Simulation summary

| Formula | Space group | System | Method | Remark | Result |
|---|---|---|---|---|---|
| TiWSi | P-62m, no. 189 | - | DFT-r2SCAN | doubtful: it includes the strain energy of another functional's geometry | formation energy from the elements -0.48 eV/atom |
| fluorite-type silicon(IV) oxide | Fm-3m, no. 225 | - | non-SCC DFTB (tight binding) | - | relative total energy (P63/mmc phase taken as zero) 1567 meV atom⁻¹ |
| YScIn2N4 | R-3m | - | PET-MAD-S 1.6 (machine-learned potential) | - | formation energy from the elements -1.01 eV/atom |
| ordered In$_{0.25}$Ga$_{0.5}$Sc$_{0.25}$N | P-42m, no. 111 | - | GFN1-xTB (tight binding) | - | bulk modulus B 88 GPa |
| monoclinic C2 Ga1 V1 | Cm | +1.5% biaxial strain in the (001) plane | DFT-PBEsol | - | volume 12.0 Å³/atom |
| Zr$_{2}$TiN$_{3}$ | P-3m1, no. 164 | -1.5% biaxial strain in the (0001) plane | DFT-PBEsol | - | strain along the (0001) plane normal 1.306 % |
| ordered SnS$_{1.5}$Se$_{0.5}$ | P2$_{1}$/m, no. 11 | - | PBE0@PBE | - | calculated lowest direct bandgap 2.373 eV |
| Ru$_{11}$Mo | Pmm2, no. 25 | +3% uniaxial strain along [100], other dimensions held | CHGNet 0.3.0 (machine-learned potential) | - | strain energy per atom 13.78 meV atom⁻¹; σ$_{uniaxial}$ (tensile > 0) 9.713 GPa |
| NaLiMn$_{2}$F$_{7}$ | Imm2, no. 44 | - | PBE+U | - | total magnetic moment per atom 0.82 μ_B/atom |
| BSb | - | sheet | PET-MAD-S 1.6 (machine-learned potential) | - | lowest optical phonon frequency at Γ (imaginary shown as negative) -179.2 cm⁻¹ |
| Pd$_{2}$Pt$_{3}$Ni$_{3}$ | Pmmm, no. 47 | - | DFT-PBE | - | N(E) within ~0.2 eV of E$_{F}$ 1.589 states/eV per atom; spin polarization near the Fermi level -44.68 %; maximum local spin moment 0.745 μ_B |
| tetragonal H4 K4 Ni1 Pt1 | P4/mmm | -3% uniaxial strain along [110], other dimensions held | DFT-PBEsol | without LO-TO splitting | highest optical phonon frequency at Γ 1989 cm⁻¹ |